Calculations on the ordered Cd$_{0.5}$Hg$_{0.5}$S (010) surface (space group Pmc2$_1$) (film 7.2 angstroms in thickness) with DFT-PBEsol yield an electron affinity of 4.77 eV. Calculations on a (11-20) film of AgInSe$_2$ (slab thickness of about 9 Å, indexed in the ordered cell, Se atoms nearest the surface replaced with Te) with BEEF-vdW yield an electron affinity of 4.78 eV. With DFT-r2SCAN, we obtain for a neutral Se vacancy (4-fold site) in a sheet of AgBSe2 (32-atom cell) (remark: doubtful) an electron affinity of 4.26 eV. Calculations on the (010) surface of LiMnF4 (space group P21/c) (4.6 Å film) with HSEsol yield an electron affinity of 4.62 eV. Calculations on the AlAs$_2$In$_2$Sb (010) surface (space group Cm) (film 10.8 angstroms in thickness) with optB86b-vdW yield an electron affinity of 4.13 eV. Calculations on the Al$_5$Ga$_2$N$_7$ (100) surface (space group C2/m) (film 9.1 angstroms in thickness) with SCAN+rVV10 (remark: doubtful: the cells may differ in a second way, such as a distortion that only some of them made, so their differences needn't come from the stated change) yield an electron affinity of 2.78 eV. With TASK, we obtain for the GeMg$_2$Se$_4$ (101) surface (space group I$\bar{4}$2m) (film 15.7 angstroms in thickness) an electron affinity of 3.84 eV. With rVV10, we obtain for a sheet of PtS$_6$Sn$_2$ (space group C2/m) (2 ML) an electron affinity of 5.10 eV. Calculations on the Ca$_2$CdO$_3$ (10$\bar{1}$0) surface (space group P$\bar{3}$m1) (film 11.7 angstroms in thickness) with DFT-r2SCAN yield an electron affinity of 2.30 eV. Calculations on vanadium on the Mo site in a sheet of MgMoO$_6$Te (1-in-4 replacement) with DFT-HSE06 (remark: doubtful) yield an electron affinity of 7.66 eV. Calculations on the ClCoHO (11$\bar{2}$0) surface (space group P6$_3$mc) (film 8.2 angstroms in thickness) with DFT-HSE06 yield an electron affinity of 3.29 eV. With SCAN+rVV10, we obtain for the GaIn$_2$P$_2$Sb (100) surface (space group I$\bar{4}$m2) (film 4.2 angstroms in thickness) an electron affinity of 4.00 eV. Calculations on the (010) surface of CaH2F4 (space group Fddd) (5.0 Å film) with DFT-HSE06 yield an electron affinity of 1.28 eV. With DFT-r2SCAN, we obtain for the zinc blende BP (110) surface (film 9.6 angstroms in thickness) an electron affinity of 5.03 eV. With DFT (LDA), we obtain for the MgPb$_4$Se$_5$ (100) surface (space group C2/m) (film 6.1 angstroms in thickness) an electron affinity of 3.83 eV. Calculations on the Cd$_2$ORb$_2$Se$_2$ (010) surface (space group C2/m) (film 10.6 angstroms in thickness) with DFT-HSE06 yield an electron affinity of 2.71 eV.